Task: estimate the r2SCAN, at 300 K with vibrations result for half-Heusler ZrPtSn.
Answer: r2SCAN volume at 300 K including vibrational effects 21.77 A^3/atom